We ran DFT (r2SCAN) on CaMg₂Pt₂ (I4/mmm) and found that its calculated band gap is 0.00 eV.
We ran TASK on HgZnTe2 (P-4m2) (+3% biaxial strain in the (001) plane, other dimensions held) and found that its calculated band gap is 0.72 eV.
We ran N12-SX on sodium hexafluorotantalate (Fm-3m) and found that its calculated band gap is 8.82 eV.
When Cs₂TlVSe₄ (I-42m) (uniaxially strained by -1.5% along [110]) is calculated with DFT (LDA), the calculated band gap is 1.32 eV.
We ran DFT (PBEsol) on AlSbO4 (P21) and found that its calculated band gap is 2.92 eV.
We ran hybrid DFT (HSE06) on In₆P₅N (C222) and found that its calculated band gap is 0.75 eV.
When Ba3Sr3Se2Te4 (C2) is calculated with hybrid DFT (HSE06), the calculated band gap is 2.51 eV.
We ran r2SCAN50 on Cs2NaRhF6 (Fm-3m) (+4.5% biaxial strain in the (001) plane) and found that its calculated band gap is 8.81 eV.
We ran DFT (LDA) on SmBi₂O₄Cl (P4/mmm) and found that its calculated band gap is 0.00 eV.
When W₂GeP (P4mm) is calculated with HSEsol, the calculated band gap is 0.00 eV.
We ran hybrid DFT (HSE06) on HfNbMo (Imma) and found that its calculated band gap is 0.00 eV.
When NaMoTl₂F₆ (Fm-3m) is calculated with DD-r2SCANH, the calculated band gap is 4.56 eV.